DFT results

## SbAsBr6 (R3)
r2SCAN+D3 results
magnetic moment: 0.00 μB/atom

## orthorhombic Br2C2Ir2La3 (Immm)
a learned potential, which relaxed it where DFT didn't results
MLIP-optimized volume: 22.08 Å^3/atom
MLFF formation energy at the MLFF-optimized geometry: -1.022 eV per atom
energy above the convex hull after relaxation with a machine-learned potential alone: 78 meV/atom

## rhombohedral As2HNa5 (R3m)
HSE06 results
calculated VBM–CBM gap: 1.05 eV

## hexagonal Ga6ScTh2 (P6/mmm)
r2SCAN results
frequency of the highest optical mode at q = 0 neglecting LO–TO splitting: 296 1/cm
minimum optical vibrational frequency: 31 1/cm
frequency of Sc vibrating in phase with its periodic images: 134 1/cm

## cubic Li3Pd (Fm-3m)
phonons alone in r2SCAN, at 300 K results
r2SCAN electron mean free path at 300 K: 12.8 nm

## Bi2Sb2Te3 (R-3m)
r2SCAN+rVV10 results
cell volume per atom: 33.6 Å^3/atom

## orthorhombic InNaS2 (Pmc2_1)
HSE06+D3 results
calculated VBM–CBM gap: 2.85 eV
lab value: InNaS2 (R-3m): band gap 2.3 eV

## KIBr2Cl2 (Ima2)
r2SCAN+rVV10 results
magnetic moment: 0.00 μB/atom

## monoclinic BiLa3O8PbS3 (Cc)
HSE06 results
calculated VBM–CBM gap: 1.44 eV

## tetragonal Cl2Cs2F4Pd (I4/mmm)
HSE06 results
calculated VBM–CBM gap: 2.94 eV

## tetragonal InRuY2 (P4/mmm)
PBEsol results
smallest principal value of the phonon-limited resistivity tensor at 300 K: 15.33 micro-ohm cm
resistivity anisotropy ρ_max/ρ_min: 1.64
Ziman resistivity ρe-ph at T = 77 K: 4.14 micro-ohm cm
phonon-limited (1/ρ)(dρ/dT) at T = 300 K: 0.35 % per K
electron mean free time in the Drude model at 300 K: 12.7 fs
Drude plasma frequency ωp from PBEsol: 4.30 eV

## rhombohedral CdF3Na (R3c)
r2SCAN results
calculated VBM–CBM gap: 4.22 eV

## tetragonal Ag2Sc2Tc (I4/mmm)
PBEsol results
calculated density: 7.68 g/cc
Fermi-level density of states: 0.65 per eV per atom

## tetragonal Co4ScSi4Y (P4/mmm)
r2SCAN results
magnetic moment: 0.00 μB/atom

## trigonal Bi2Ca2Sr (P-3m1)
HSE06 results
calculated VBM–CBM gap: 1.44 eV

## cubic N4Si2Sn (Fd-3m)
r2SCAN results
cell volume per atom: 9.8 Å^3/atom